First-principles data

According to r2SCAN+D3(BJ), C12H8AgN5O3 (space group C2) has a unit-cell parameter a of 27.10 Å, a b of 6.402 Å, a unit cell dimension c of 3.569 Å, a calculated density of 2.032 g/cm³, an average nearest-neighbor distance of 1.193 Å and a conventional unit cell angle β of 93.73 deg.